Ca2MnPtO6 (space group C2/m)
functional: r²SCAN+U
electron DOS effective mass: 3.0 m₀
electron effective density of states (Nc) at 300 K: 1.3e+20 per cm³
CB1–CB2 separation within the CBM spin channel: 0.04 eV
hole effective mass mp*: 2.6 m₀
valence band DOS mass: 5.7 m₀
effective valence band density of states (300 K): 3.4e+20 per cm³